DFT results

Crystal; System; Functional; Remark; Result
amorphous In-Ga-Zn oxide (In:Ga:Zn = 2:3:1); "Zn atom (neighbours O at 1.88, 1.94, 1.97 and 2.07 Å; nearest metal Zn at 2.65 Å; 2.69 Å from the defect) at interstitial H (charge +1; as a hydroxyl; nearest metals Zn at 2.5 Å, In at 2.7 Å, Zn at 2.7 Å, In at 2.8 Å and Ga at 3.1 Å)"; r²SCAN; "such values missed their lab check; a learned potential made the glass; includes a lasting rearrangement of the glass"; "quadrupole coupling C_Q of ⁶⁷Zn 17.3 MHz; field-gradient asymmetry η 0.17"
a-Ga-Zn-O (cation ratio Ga:Zn = 1:5); "Zn atom (bonded to 4 O; 3.16 Å from the defect) at an O vacancy with one H 2.3 Å away (charge -1; as H on metal; the missing O was bonded to 2 Ga and 1 Zn; the metals nearest to the vacant site are Ga at 1.6 Å, Ga at 1.8 Å, Zn at 2.5 Å, Zn at 2.9 Å and Zn at 3.3 Å)"; HSE06 on r²SCAN geometries; "such values missed their lab check; a learned potential made the glass; metals trap two of the electrons, and in HSE06 such forms are almost never as stable as charge +1"; quadrupole coupling C_Q of ⁶⁷Zn 15.1 MHz
amorphous Ga-Zn oxide (Ga:Zn = 1:2); "Zn atom (neighbours O at 1.89, 1.90 and 1.95 Å; nearest metal Zn at 2.83 Å; 2.84 Å from the defect) at an O vacancy (charge +2; the missing O was bonded to 4 Zn; nearest metals Zn at 2.2 Å, Zn at 2.6 Å, Zn at 2.8 Å, Ga at 3.1 Å and Zn at 3.3 Å)"; r²SCAN; "such values missed their lab check; a learned potential made the glass; includes a lasting rearrangement of the glass"; "quadrupole coupling C_Q of ⁶⁷Zn 44.8 MHz; field-gradient asymmetry η 0.21"
a-In-Zn-O (cation ratio In:Zn = 1:2); "Zn atom (bonded to 6 O; to 4 O without the defect; 2.53 Å from the defect) at interstitial H (charge +1; as a hydroxyl; nearest metals Zn at 2.3 Å, Zn at 2.4 Å, In at 2.5 Å, Zn at 2.5 Å and Zn at 2.6 Å)"; HSE06 on r²SCAN geometries; "such values missed their lab check; a learned potential made the glass"; quadrupole coupling C_Q of ⁶⁷Zn -16.7 MHz
amorphous In-Zn oxide (In:Zn = 1:3); "Zn atom (bonded to 4 O; 3.64 Å from the defect) at an O vacancy with one H 3.7 Å away (charge -1; as H on metal; the missing O was bonded to 4 Zn; the metals nearest to the vacant site are Zn at 1.3 Å, Zn at 1.7 Å, Zn at 1.7 Å, Zn at 2.8 Å and In at 3.3 Å)"; HSE06 on r²SCAN geometries; "such values missed their lab check; a learned potential made the glass; it may ionize in a larger cell; metals trap two of the electrons, and in HSE06 such forms are almost never as stable as charge +1; includes a lasting rearrangement of the glass"; quadrupole coupling C_Q of ⁶⁷Zn 28.7 MHz
a-Ga-Zn-O (cation ratio Ga:Zn = 1:1); "Zn atom (neighbours O at 1.91, 1.94 and 2.03 Å; H at 1.64 Å; nearest metal Zn at 2.99 Å; 1.64 Å from the defect) at an O vacancy with one H 4.0 Å away (charge -1; as H on metal; the missing O was bonded to 2 Ga and 2 Zn; the metals nearest to the vacant site are Ga at 1.3 Å, Zn at 1.8 Å, Zn at 2.1 Å, Zn at 3.2 Å and Zn at 3.4 Å)"; HSE06 on r²SCAN geometries; "such values missed their lab check; a learned potential made the glass; metals trap two of the electrons"; "quadrupole coupling C_Q of ⁶⁷Zn 16.9 MHz; field-gradient asymmetry η 0.83"
a-In-Zn-O (cation ratio In:Zn = 1:5); "Zn atom (bonded to 4 O; 3.90 Å from the defect) at interstitial H (charge -1; as a hydroxyl; nearest metals Zn at 2.4 Å, Zn at 2.4 Å, Zn at 2.7 Å, Zn at 2.7 Å and Zn at 3.0 Å)"; LAK on r²SCAN geometries; "such values missed their lab check; a learned potential made the glass; it may ionize in a larger cell; metals trap two of the electrons, and in HSE06 such forms are almost never as stable as charge +1; includes a lasting rearrangement of the glass"; quadrupole coupling C_Q of ⁶⁷Zn 19.8 MHz
amorphous 1:4:1 indium-gallium-zinc oxide; "Zn atom (neighbours O at 1.92, 1.99 and 2.00 Å; H at 1.78 Å; nearest metal In at 2.90 Å; 1.78 Å from the defect) at interstitial H (charge -1; as H on metal; nearest metals Zn at 1.8 Å, In at 1.9 Å, Ga at 2.9 Å, Zn at 2.9 Å and In at 3.1 Å)"; HSE06 on r²SCAN geometries; "such values missed their lab check; a learned potential made the glass; usually not the lowest form at this charge"; "quadrupole coupling C_Q of ⁶⁷Zn 30.4 MHz; field-gradient asymmetry η 0.30"